CoNbAl6 [C2/m] by LDA => mean distance from the Co site to its 12 nearest neighbours 2.691 Å